Compound & Case & Theory & Remark & ΔEB(O 1s, initial state) with respect to the pristine-film O average [eV] & Initial-state contribution to the O 1s binding energy shift, referenced to the same atom with no defect present [eV] \\
\hline
amorphous InGaZnO4 & O atom (bonded to 4 Zn; 3.21 Å from the defect) at an O vacancy (charge 0; the missing O was bonded to 1 In, 1 Ga and 1 Zn; nearest metals Ga at 1.7 Å, Zn at 1.8 Å, In at 2.4 Å, Zn at 3.2 Å and In at 3.4 Å) & r²SCAN & not checked against measurements; a learned potential made the glass; with the core hole its sign may differ & -0.25 & -0.05 \\